compound & space group & system & method & volume [Å3/atom] \\
\hline
neptunyl fluoride & R-3m & - & BEEF-vdW & 16.8 \\
Cs$_{2}$NaSbO$_{4}$ & I-4 & external pressure of 0.5 GPa & DFT-PBEsol & 21.1 \\
Ag$_{6}$Cu & C2/m & - & DFT-PBEsol & 15.9 \\
CrAu4 & C2/m & - & DFT-PBEsol & 16.4 \\
ZrTa$_{3}$Si$_{3}$Ge & Pm & - & DFT-r2SCAN & 16.0 \\
Y4Au4SiGe3 & Cm & +1.2% biaxial strain in the (010) plane & DFT-HSE06 & 20.9 \\
TaFeNi$_{2}$ & P4/mmm & - & DFT-r2SCAN & 12.1 \\
Zr8W & I4/mmm & - & DFT-PBEsol & 21.2 \\
Mg$_{6}$CdAl & P4/mmm & - & HSEsol & 21.0 \\
Ca3LaRh4Sn8 & Cm & at 3 GPa & DFT-HSE06 & 21.6 \\
Sr4CoVO8 & Pmmn & - & PBE+U & 13.6 \\
Ti$_{6}$InSn & Pmm2 & - & DFT-r2SCAN & 18.0 \\